{"formula": "ordered MoSSe0.75Te0.25", "sg": "No. 1", "case": "phosphorus substitutional on sulfur (P_{S}) (site 1 of 4), substituted fraction x = 1/8", "xc": "r2SCAN+D3(BJ)", "ΔE_sub [eV]": 1.52}
{"formula": "GaMo2C MAX phase", "case": "sulfur substitutional on carbon (S_{C}), substituted fraction x = 1/8", "xc": "DFT-r2SCAN", "ΔE_sub [eV]": 1.10}
{"formula": "ScHCl", "sg": "No. 166", "case": "tungsten substitutional on scandium (W_{Sc}), substituted fraction x = 1/8", "xc": "rev-vdW-DF2", "remark": "doubtful: it includes the strain energy of another functional's geometry", "ΔE_sub [eV]": 5.44}
{"formula": "Ca6IrAg5", "sg": "C2/m", "case": "Pt substituting for Ag (next to 8 Ca), 1 in 15", "xc": "SevenNet-l3i5 (machine-learned potential)", "ΔE_sub [eV]": -1.13}
{"formula": "LiTiIrSi", "sg": "F-43m", "case": "Mg substituting for Li, 1 in 16", "xc": "optB86b-vdW", "remark": "doubtful: it includes the strain energy of another functional's geometry", "ΔE_sub [eV]": 1.70}
{"formula": "ZnK3F6", "sg": "No. 87", "case": "strontium substitutional on potassium (Sr_{K}) (8-fold site), substituted fraction x = 1/9", "xc": "PET-MAD-S 1.6 (machine-learned potential)", "ΔE_sub [eV]": -5.56}
{"formula": "Mo3Zn2N", "sg": "P4132", "case": "O substituting for N, 1 in 4", "xc": "DFT-PBEsol", "remark": "doubtful", "ΔE_sub [eV]": -0.25}
{"formula": "Ni4ZrP2", "sg": "No. 136", "case": "tungsten substitutional on zirconium (W_{Zr}), substituted fraction x = 1/4", "xc": "DFT-r2SCAN", "ΔE_sub [eV]": 3.51}
{"formula": "α-ThSi2-type calcium disilicide", "case": "hafnium substitutional on calcium (Hf_{Ca}), substituted fraction x = 1/10", "xc": "DFT-r2SCAN", "ΔE_sub [eV]": 1.15}
{"formula": "tungsten digermanide", "sg": "No. 139", "case": "silver substitutional on tungsten (Ag_{W}), substituted fraction x = 1/9", "xc": "r2SCAN+rVV10", "ΔE_sub [eV]": 2.25}
{"formula": "SnGa2Au2", "sg": "No. 194", "case": "silicon substitutional on gallium (Si_{Ga}), substituted fraction x = 1/12", "xc": "r2SCAN+SOC", "remark": "doubtful: it includes the strain energy of another functional's geometry", "ΔE_sub [eV]": 0.73}
{"formula": "ZnCuF5", "sg": "No. 15", "case": "chlorine substitutional on fluorine (Cl_{F}) (site 1 of 3), substituted fraction x = 1/20", "xc": "DFT-HSE06", "remark": "not the ground state", "ΔE_sub [eV]": 2.15}
{"formula": "Tl2AgI3", "sg": "No. 148", "case": "chlorine substitutional on iodine (Cl_{I}) (1-fold site), substituted fraction x = 1/18", "xc": "DFT-HSE06", "ΔE_sub [eV]": -0.35}
{"formula": "TaLa2KO6", "sg": "No. 12", "case": "sulfur substitutional on oxygen (S_{O}) (site 1 of 4), substituted fraction x = 1/24", "xc": "DFT-r2SCAN", "ΔE_sub [eV]": 4.09}
{"formula": "hafnium trisulfide", "sg": "No. 11", "case": "copper substitutional on sulfur (Cu_{S}) (site 1 of 3), substituted fraction x = 1/24", "xc": "r2SCAN+D3(BJ)", "ΔE_sub [eV]": 1.23}
{"formula": "scheelite-type strontium molybdate", "sg": "No. 88", "case": "titanium substitutional on molybdenum (Ti_{Mo}), substituted fraction x = 1/4", "xc": "DFT-HSE06", "remark": "doubtful: it includes the strain energy of another functional's geometry", "ΔE_sub [eV]": 2.13}